| Formula | Space group | Case | Theory | Remark | Result |
|---|---|---|---|---|---|
| Mn2Si | P63/mmc | (10-12) surface | r2SCAN | perhaps lowered by a distortion | surface energy per unit area 1.61 J/m² |
| LuWO4 | P2/c | (11-1) surface | r2SCAN+U+rVV10 | - | surface energy per unit area 1.14 J/m² |
| Be2GeSiN4 | I-4 | start: r²SCAN | GW (G₀W₀@r2SCAN) | - | calculated E_g 5.41 eV |
| TiNb3N4 | Pm-3m | - | r2SCAN | - | shear modulus G 148 GPa; modulus of elasticity in tension 383 GPa |
| Bi16ZnNi7O48 | C2/m | - | r2SCAN+U | - | formation enthalpy -1.07 eV/atom |
| alpha-sodium iridate | - | - | r2SCAN | - | shear modulus G 54 GPa; modulus of elasticity in tension 139 GPa |
| Bi3FeO6 | Cmc21 | - | r2SCAN+U | - | formation enthalpy -1.39 eV/atom |
| antiperovskite Sc3InN | Pm-3m | F_i defect | r2SCAN | - | interstitial fluorine binding energy 3.36 eV; partial atomic volume of a single added F atom 7.0 Å^3; net cell magnetic moment change ΔM for one added F atom 0.00 Bohr magnetons |
| Fe8Co2Ge | C2/m | - | r2SCAN | - | mean atomic volume 11.8 Å³ per atom |
| Sc3MgRu2 | P4/mmm | - | r2SCAN, at 300 K with vibrations | - | r2SCAN volume at 300 K including vibrational effects 19.09 Å³ per atom |
| CaAu3Ga3 | P21/m | interstitial Ne | r2SCAN | - | partial atomic volume of a single added Ne atom 29.8 Å^3; net cell magnetic moment change ΔM for one added Ne atom 0.00 Bohr magnetons |
| LiCa2FeN2 | P42/mnm | - | r2SCAN | - | incompressibility 77 GPa |
| Sr6CaZr(BO3)6 | R-3 | - | r2SCAN | - | formation enthalpy -3.13 eV/atom |
| lithium hexafluoroniobate | R-3 | - | r2SCAN | - | net magnetization 0.00 μ_B/atom |
| Ba2ZnTeO6 | Fm-3m | (111) surface | r2SCAN | may be polar | surface energy per unit area 1.48 J/m² |
| Y2AlSe | Cmcm | - | r2SCAN | - | shear modulus G 46 GPa; modulus of elasticity in tension 114 GPa |